First-principles data

crystal  space group  case  method  remark  E_form [eV]
RuIr7  Fm-3m  neutral Ir vacancy (next to 12 Ir), 32-atom cell, Ir-rich  PBEsol  -  2.05
RhRuTi2  Fm-3m  neutral H in an interstitial position (H_i), 32-atom cell, from the pure elements  HSE06  doubtful: it includes the strain energy of another functional's geometry  0.07
Ca6YSe8  Fm-3m  neutral Se vacancy (5-fold site), 30-atom cell, from the pure elements  PBEsol  -  0.80
barium cuprate  P3_121  neutral He in an interstitial position (He_i), 36-atom cell, from the pure elements  r2SCAN  -  0.54
CoRu5Sc6  Immm  neutral Co antisite on the Ru site (Co_Ru) (site 2 of 3), 24-atom cell, from the pure elements  HSE06  doubtful: it includes the strain energy of another functional's geometry  0.98
Ag2BiSnTe4  P2/m  neutral Ag antisite on the Sn site (Ag_Sn), 32-atom cell, from the pure elements  PET-MAD-S 1.6 (machine-learned potential)  -  0.78
Ge2N8SiSn3  R3m  neutral N vacancy (V_N) (site 3 of 4), 56-atom cell, from the pure elements  LDA  doubtful: it includes the strain energy of another functional's geometry  2.57
C3NbTa2  P-3m1  neutral C vacancy (V_C) (site 3 of 3), 48-atom cell, from the pure elements  r2SCAN+SOC  doubtful  0.69
CaIn2O6Ti  R3  neutral Ti vacancy (V_Ti), 40-atom cell, from the pure elements  N12  doubtful: it includes the strain energy of another functional's geometry  14.84
IrNiY2  P4/mmm  neutral Ir antisite on the Ni site (Ir_Ni), 32-atom cell, from the pure elements  PBEsol  -  -0.74
Cu2Ga3Zr2  P2_1/m  neutral H in an interstitial position (H_i), 28-atom cell, from the pure elements  HSE06  doubtful: it includes the strain energy of another functional's geometry  -0.13
Ag2Cl6Rh  R-3  neutral O in an interstitial position (O_i), 36-atom cell, from the pure elements  LDA  doubtful: it includes the strain energy of another functional's geometry  1.46